First-principles data

## glassy InGaZnO4, Ga atom (bonded to 6 O; 3.91 Å from the defect) at an O vacancy holding one H (charge +1; as H on metal; the missing O was bonded to 3 In and 1 Ga; nearest metals In at 1.9 Å, In at 2.1 Å, Ga at 2.4 Å, In at 2.4 Å and Ga at 3.3 Å)
HSE06 on r2SCAN geometries results
remark: such values missed their lab check; a learned potential made the glass; includes a lasting rearrangement of the glass
quadrupole coupling C_Q of ⁷¹Ga: 21.1 MHz